DFT results

Task: estimate the r2SCAN with semicore states result for a Zn atom (bonded to 4 O at 1.91 to 2.06 Å) in low-density amorphous InGaZnO4 (4.75 g/cm³) (quenched, defect-free, sample ID 5) (remark: such values missed their lab check; a learned potential made the glass).
Answer: quadrupole coupling C_Q of ⁶⁷Zn -20.8 MHz